Simulation summary

Crystal, Space group, Case, Theory, Remark, Result
ordered Mg0.5Cd0.5Te, Pmmm, 3/3 superlattice, r²SCAN, -, volume 27.3 Å³ per atom
RbCuC2, P42/mmc, -, r²SCAN, -, median energy of the optical transitions 4.573 eV
Ti4Fe3Ir, P4/mmm, -, PBEsol+SOC, -, "density of states within about 0.4 eV of the Fermi level 0.745 states/eV per atom; largest spin moment on one atom 0.482 μB; largest orbital moment on one atom, in size 0.009 μB"
Hf2OsAl3, P63/mmc, -, optB88-vdW, doubtful: it includes the strain energy of another functional's geometry, formation energy -0.58 eV per atom
CuHg2BS4, I-4, -, PBEsol+D3(BJ), -, formation energy -0.37 eV per atom
Ag2ScAlO4, P2/c, 2/2 superlattice, MACE-MPA-0 (machine-learned potential), -, volume 12.8 Å³ per atom
Sr2MnZnO2S2, P3m1, -, PBEsol, doubtful: the result may have an error that comes from the set-up or the analysis, onset of strong absorption (10 per μm) 3.046 eV
MnPd2Si, Cmcm, -, MACE-MPA-0 (machine-learned potential), doubtful: it relaxed to a cell whose proportions differ from the given one's by over 8%, formation energy -0.45 eV per atom
Co4Ni, Immm, -, MACE-MPA-0 (machine-learned potential), -, volume 10.9 Å³ per atom
RbTlK2Cd2O4, P4mm, 2/2 superlattice, PBEsol, -, volume 21.9 Å³ per atom
CaMgZn2O2S2, P3m1, 1/1 superlattice, HSE06, -, volume 16.2 Å³ per atom
wurtzite-derived Mg2SbN3, -, -, TASK, -, hole mass (harmonic mean over directions) 0.658 m_e
Zr2Nb2AlGa, P4mm, 1/1 superlattice, SG4, -, volume 18.7 Å³ per atom
Cs2BaSrSb2, Pccm, 1/1 superlattice, PBEsol, -, volume 48.4 Å³ per atom
Zr6SnPb, P-3m1, 2/2 superlattice, optB88-vdW, doubtful: it includes the strain energy of another functional's geometry, formation energy -0.24 eV per atom
Fe2Pt2NiAuCu2, P-4m2, 1/1 superlattice, WC, -, density of states within about 0.4 eV of the Fermi level 0.618 states/eV per atom; spin polarisation near the Fermi level -55.89 %; largest spin moment on one atom 3.113 μB